When barium palladium silicide (BaPdSi2) [Pmmn] is calculated with r²SCAN, the volume is 22.9 Å³ per atom.
When Sc4Ir2Pt [R-3m] is calculated with r²SCAN, the net magnetic moment is 0.00 μB per atom.
We ran r2SCAN+rVV10 on Sr2PdHg intermetallic [P21/m] and found that its volume is 29.8 Å³ per atom.
We ran GGA-PBEsol on Zr2CAs [P63/mmc] and found that its formation energy is -1.06 eV per atom.
When SiPN3 [P21] is calculated with HSE06, the lattice thermal conductivity along a at 300 K by the Boltzmann equation in HSE06 is 107.89 W/(m K), the lattice thermal conductivity along b at 300 K by the Boltzmann equation in HSE06 is 119.29 W/(m K), the lattice thermal conductivity along c at 300 K by the Boltzmann equation in HSE06 is 112.26 W/(m K), the free path beyond which half of the heat is carried at 300 K by the Boltzmann equation in HSE06 is 291.1 nm, the mean lattice thermal conductivity with one isotope of each element at 300 K by the Boltzmann equation in HSE06 is 113.07 W/(m K) and the share of the heat-carrying phonons' scattering that is by four-phonon collisions at 300 K by the Boltzmann equation in HSE06 is 4.3 %.
We ran r²SCAN on barium americium titanium oxide (Ba2AmTiO6) [P4/mmm] and found that its density is 7.44 g/cm³, its energy above competing phases is 56 meV/atom and its cohesive energy is 6.00 eV/atom.
When Mg2SnGeN4 [Pmn21] is calculated with r²SCAN, the lattice thermal conductivity along a at 300 K by the Boltzmann equation in r2SCAN is 58.89 W/(m K), the lattice thermal conductivity along b at 300 K by the Boltzmann equation in r2SCAN is 42.19 W/(m K), the lattice thermal conductivity along c at 300 K by the Boltzmann equation in r2SCAN is 54.83 W/(m K), the free path beyond which half of the heat is carried at 300 K by the Boltzmann equation in r2SCAN is 389.5 nm, the mean lattice thermal conductivity with one isotope of each element at 300 K by the Boltzmann equation in r2SCAN is 57.39 W/(m K) and the share of the heat-carrying phonons' scattering that is by four-phonon collisions at 300 K by the Boltzmann equation in r2SCAN is 2.0 %.
When β-GaSe [P63/mmc] is calculated with derived from AMSET without the carriers' screening of phonons (r2SCAN's bands fitted to HSE06's, with spin-orbit coupling), and from the phonons' Boltzmann equation (r2SCAN+rVV10), the peak figure of merit with holes at 300 K for the calculated lattice is 0.0082.
When zinc beryllium telluride (ZnBeTe2) [P-4m2] (temperature: 900, carriers: electrons, doping: 19) is calculated with strained cells' stresses (r2SCAN+rVV10), the longitudinal modulus, as AMSET was given it is 99 GPa.
We ran r²SCAN on rhenium osmium silicide (ReOs3Si4) [R3] and found that its net magnetic moment is 0.00 μB per atom.
When calcium gallium nitride (Ca3Ga2N4) [C2/c] is calculated with r²SCAN, the lattice thermal conductivity along a at 300 K by the Boltzmann equation in r2SCAN is 4.40 W/(m K), the lattice thermal conductivity along b at 300 K by the Boltzmann equation in r2SCAN is 4.42 W/(m K), the lattice thermal conductivity along c at 300 K by the Boltzmann equation in r2SCAN is 5.26 W/(m K), the free path beyond which half of the heat is carried at 300 K by the Boltzmann equation in r2SCAN is 43.7 nm, the mean lattice thermal conductivity with one isotope of each element at 300 K by the Boltzmann equation in r2SCAN is 4.73 W/(m K) and the share of the heat-carrying phonons' scattering that is by four-phonon collisions at 300 K by the Boltzmann equation in r2SCAN is 10.6 %.
When Rh2In2Sn intermetallic [P-3m1] is calculated with r2SCAN+rVV10, the formation energy is -0.49 eV per atom.
We ran Boltzmann equation in r2SCAN+U, with Mg's mass set to 139 on MgMo2O4 [Fd-3m] (temperature: 300, grain: 50, mass of: Mg, mass: 139.0) and found that its mean width of the phonons, as a share of their frequency, at 300 K by the Boltzmann equation in r2SCAN+U, with one element's mass changed is 0.59 %, its share of the lattice thermal conductivity that is tunnelling between modes at 300 K by the Boltzmann equation in r2SCAN+U, with one element's mass changed is 1.22 %, its share of the heat-carrying phonons' scattering that is by four-phonon collisions at 300 K by the Boltzmann equation in r2SCAN+U, with one element's mass changed is 15.8 % and its free path beyond which half of the heat is carried at 300 K by the Boltzmann equation in r2SCAN+U, with one element's mass changed is 109.0 nm.
We ran HSE06 on Sc3AsTe3 [P21/m] and found that its calculated band gap is 0.00 eV.
When HfRh3 intermetallic [Pm-3m] is calculated with the Boltzmann equation for a metal (on r2SCAN's electron-phonon coupling, with PBEsol's spin-orbit correction), the mean free path of electrons at 300 K in r2SCAN, with any correction for spin-orbit coupling is 7.6 nm, the phonon-limited resistivity at 300 K in r2SCAN, with any correction for spin-orbit coupling is 11.94 μΩ cm, the resistivity at 300 K of a square wire 8 nm wide in r2SCAN, with any correction for spin-orbit coupling is 20.4 μΩ cm, the Drude lifetime of the electrons at 300 K is 11.3 fs, the ratio of the highest to the lowest resistivity by direction in r2SCAN, with any correction for spin-orbit coupling is 1.00 and the phonon-limited resistivity at 300 K along the best direction in r2SCAN, with any correction for spin-orbit coupling is 11.94 μΩ cm.
When lutetium tantalum oxide (Lu3TaO7) [C2221] is calculated with DD-RSH-CAM with spin-orbit coupling, the calculated excess of the least direct gap over the band gap by DD-RSH-CAM is 0.12 eV.